{"compound": "hafnium molybdenum silicide HfMoSi", "space_group": "#62", "system": "(001)-oriented surface, film thickness 8.1 Å", "method": "DFT-PBE", "surface energy per unit area [J/m^2]": 2.42}
{"compound": "indium gallium nitride In5Ga2N7", "space_group": "#160", "method": "GFN1-xTB (tight binding)", "shear modulus (VRH average) [GPa]": 34.32, "Young's modulus (Voigt–Reuss–Hill average) [GPa]": 90.31, "single-crystal elastic constant C11 [GPa]": 128.0, "single-crystal elastic constant C12 [GPa]": 57.52, "single-crystal elastic constant C13 [GPa]": 55.46, "single-crystal elastic constant C33 [GPa]": 143.2}
{"compound": "GeBi2Te4", "space_group": "#166", "method": "DFT (LDA)", "average electron effective mass [m_0]": 0.11}
{"compound": "Hf3S2Se2Te2", "system": "neutral Hf vacancy (next to 1 S, 3 Se and 2 Te) in a sheet, 27-atom cell, from the pure elements", "method": "DFT-PBEsol", "formation enthalpy [eV]": 5.69}
{"compound": "intermetallic HfTi3(0001)", "space_group": "#194", "system": "film thickness 4.7 Å", "method": "DFT-PBEsol", "work function [eV]": 4.03}
{"compound": "hafnon (hafnium orthosilicate)", "system": "(110)-oriented surface, film thickness 9.4 Å", "method": "HSE06@PBE", "E_vac − E_CBM [eV]": 2.97}
{"compound": "Si5C4Ge", "space_group": "#8", "method": "DFT (r2SCAN)", "DOS near E_F (about ±0.4 eV) [states/eV per atom]": 0.080}
{"compound": "MgCdSSe", "space_group": "P3m1", "system": "(11-20) surface, 6.3 Å film", "method": "HSE06@PBE", "E_vac − E_CBM [eV]": 3.47}
{"compound": "cadmium zinc oxide CdZnO2", "space_group": "#31", "system": "(100)-oriented surface, film thickness 6.8 Å", "method": "PBEsol+D3(BJ)", "surface energy per unit area [J/m^2]": 1.39}
{"compound": "zircon thorium germanate", "system": "substitutional tantalum impurity at the thorium site, 1-in-6 replacement", "method": "DFT (r2SCAN)", "cell length a [Å]": 7.191, "unit-cell edge length c [Å]": 6.469, "mean dopant-site bond length (CN = 8) [Å]": 2.242, "ΔV_atom/V_atom [%]": -3.160}
{"compound": "Sn3SiO8", "space_group": "#65", "system": "neutral missing oxygen atom (next to 1 Si), supercell size: 24 atoms, reference: pure elements", "method": "DFT (r2SCAN)", "remark": "doubtful: it includes the strain energy of another functional's geometry", "formation enthalpy [eV]": 4.26}
{"compound": "HfZrO4", "space_group": "Pmmn", "system": "(100) surface, 7.2 Å film", "method": "DFT-PBEsol", "surface energy per unit area [J/m^2]": 1.12}